DFT results

According to r2SCAN with semicore states, an O atom (bonded to 2 Ga and 1 Zn at 1.86 to 1.94 Å) in amorphous InGaZnO4 (cooled at 270 K/ps) (defect-free, quenched sample 2) (remark: such values missed their lab check; a learned potential made the glass) has a ¹⁷O quadrupole coupling C_Q (eQV_zz/h) of 5.36 MHz. According to LAK on r2SCAN geometries, an O atom (bonded to 1 In, 1 Ga and 1 Zn; 2.75 Å from the defect) at an O vacancy (charge +2; the missing O was bonded to 2 In, 1 Ga and 1 Zn; nearest metals Zn at 2.0 Å, In at 2.3 Å, In at 2.4 Å, Ga at 2.5 Å and Ga at 2.7 Å) in amorphous In-Ga-Zn oxide (In:Ga:Zn = 4:2:3) (remark: such values missed their lab check; a learned potential made the glass) has a ¹⁷O quadrupole coupling C_Q (eQV_zz/h) of 4.60 MHz. At the LAK on r2SCAN geometries level, an O atom (bonded to 3 In and 1 Zn at 1.90 to 2.29 Å) in amorphous oxide with a metal composition of In:Ga:Zn = 5:1:3 (undefected host, quenched structure no. 2) (remark: such values missed their lab check; a learned potential made the glass; the sign means little, as η is near 1) shows a ¹⁷O quadrupole coupling C_Q (eQV_zz/h) of 2.01 MHz. At the r2SCAN level, an O atom (bonded to 2 Ga and 2 Zn; 2.97 Å from the defect) at an O vacancy holding one H (charge +1; as H on metal; the missing O was bonded to 1 In, 1 Ga and 2 Zn; nearest metals Ga at 1.8 Å, Zn at 1.9 Å, In at 2.4 Å, Zn at 2.6 Å and Ga at 3.6 Å) in amorphous oxide with a metal composition of In:Ga:Zn = 1:3:2 (remark: such values missed their lab check; a learned potential made the glass) shows a ¹⁷O quadrupole coupling C_Q (eQV_zz/h) of -2.61 MHz and an EFG tensor asymmetry of 0.33. According to r2SCAN, an O atom (bonded to 3 In and 1 Ga; to 2 In and 1 Ga without the defect; 3.41 Å from the defect) at interstitial H (charge +1; as a hydroxyl; nearest metals In at 2.7 Å, Ga at 2.9 Å, In at 2.9 Å, Ga at 3.2 Å and Ga at 3.3 Å) in amorphous oxide with a metal composition of In:Ga:Zn = 1:2:1 (remark: such values missed their lab check; a learned potential made the glass; includes a lasting rearrangement of the glass) has a ¹⁷O quadrupole coupling C_Q (eQV_zz/h) of -2.47 MHz and an EFG tensor asymmetry of 0.84. At the LAK on r2SCAN geometries level, an O atom (bonded to 1 In, 1 Ga and 1 Zn at 1.84 to 2.09 Å) in amorphous oxide with a metal composition of In:Ga:Zn = 3:1:2 (undefected host, quenched structure no. 1) (remark: such values missed their lab check; a learned potential made the glass) shows a ¹⁷O quadrupole coupling C_Q (eQV_zz/h) of 5.18 MHz. At the HSE06 on r2SCAN geometries level, an O atom (bonded to 1 In and 3 Zn at 1.94 to 2.22 Å) in amorphous In-Zn-O with In:Zn = 1:2 (undefected host, quenched structure no. 2) (remark: such values missed their lab check; a learned potential made the glass) shows a ¹⁷O quadrupole coupling C_Q (eQV_zz/h) of 1.91 MHz. According to HSE06 on r2SCAN geometries, an O atom (bonded to 3 Ga; 2.90 Å from the defect) at an O vacancy (charge 0; the missing O was bonded to 1 In and 2 Ga; nearest metals Ga at 1.7 Å, Ga at 1.7 Å, In at 2.5 Å, In at 2.9 Å and Ga at 3.2 Å) in amorphous In-Ga-O with In:Ga = 1:1 (remark: such values missed their lab check; a learned potential made the glass) has a ¹⁷O quadrupole coupling C_Q (eQV_zz/h) of 6.02 MHz. At the LAK on r2SCAN geometries level, an O atom (bonded to 2 In and 2 Ga at 1.99 to 2.31 Å) in amorphous oxide with a metal composition of In:Ga:Zn = 2:2:1 (undefected host, quenched structure no. 5) (remark: such values missed their lab check; a learned potential made the glass) shows a ¹⁷O quadrupole coupling C_Q (eQV_zz/h) of 1.79 MHz. According to HSE06 on r2SCAN geometries, an O atom (bonded to 1 In and 3 Zn; 2.98 Å from the defect) at interstitial H (charge -1; as a hydroxyl; nearest metals In at 2.4 Å, Zn at 2.5 Å, Zn at 2.6 Å, Zn at 2.8 Å and Zn at 2.9 Å) in amorphous In-Zn-O with In:Zn = 1:3 (remark: such values missed their lab check; a learned potential made the glass; it may ionize in a larger cell; metals trap two of the electrons, and in HSE06 such forms are almost never as stable as charge +1; includes a lasting rearrangement of the glass) has a ¹⁷O quadrupole coupling C_Q (eQV_zz/h) of 3.33 MHz. According to HSE06 on r2SCAN geometries, an O atom (bonded to 2 In and 2 Ga; 3.58 Å from the defect) at an O vacancy holding two H (charge +2; as one H on metal and a hydroxyl; the missing O was bonded to 1 In and 3 Ga; nearest metals Ga at 1.9 Å, Ga at 2.2 Å, Ga at 2.3 Å, In at 2.5 Å and Ga at 3.6 Å) in amorphous In-Ga-O with In:Ga = 1:5 (remark: such values missed their lab check; a learned potential made the glass) has a ¹⁷O quadrupole coupling C_Q (eQV_zz/h) of -2.79 MHz. At the LAK on r2SCAN geometries level, an O atom (bonded to 3 In at 2.10 to 2.19 Å) in amorphous-phase In2O3 (undefected host, quenched structure no. 4) (remark: such values missed their lab check; a learned potential made the glass) shows a ¹⁷O quadrupole coupling C_Q (eQV_zz/h) of 4.26 MHz. According to HSE06 on r2SCAN geometries, an O atom (bonded to 2 In and 2 Zn; 2.37 Å from the defect) at an O vacancy (charge +2; the missing O was bonded to 2 In and 1 Zn; nearest metals In at 2.2 Å, Zn at 2.4 Å, In at 2.4 Å, In at 3.1 Å and Zn at 3.2 Å) in amorphous oxide with a metal composition of In:Ga:Zn = 2:1:1 (remark: such values missed their lab check; a learned potential made the glass) has a ¹⁷O quadrupole coupling C_Q (eQV_zz/h) of 3.06 MHz. According to HSE06 on r2SCAN geometries, an O atom (bonded to 3 In and 1 Zn; 3.79 Å from the defect) at interstitial H (charge -1; as a hydroxyl; nearest metals Ga at 2.4 Å, In at 2.4 Å, Zn at 2.6 Å, In at 2.8 Å and In at 3.1 Å) in amorphous oxide with a metal composition of In:Ga:Zn = 10:1:1 (remark: such values missed their lab check; a learned potential made the glass; metals trap two of the electrons, and in HSE06 such forms are almost never as stable as charge +1; includes a lasting rearrangement of the glass) has a ¹⁷O quadrupole coupling C_Q (eQV_zz/h) of -1.03 MHz. According to LAK on r2SCAN geometries, an O atom (bonded to 3 In and 1 Ga; 3.65 Å from the defect) at interstitial H (charge -1; as a hydroxyl; nearest metals In at 2.6 Å, Ga at 2.6 Å, In at 2.8 Å, In at 2.8 Å and In at 3.1 Å) in amorphous In-Ga-O with In:Ga = 3:1 (remark: such values missed their lab check; a learned potential made the glass; it may ionize in a larger cell; metals trap two of the electrons, and in HSE06 such forms are almost never as stable as charge +1; includes a lasting rearrangement of the glass) has a ¹⁷O quadrupole coupling C_Q (eQV_zz/h) of 2.13 MHz. According to r2SCAN with semicore states, an O atom (bonded to 3 Ga at 1.84 to 1.89 Å) in amorphous-phase Ga2O3 (undefected host, quenched structure no. 3) (remark: such values missed their lab check; a learned potential made the glass) has a ¹⁷O quadrupole coupling C_Q (eQV_zz/h) of 4.86 MHz.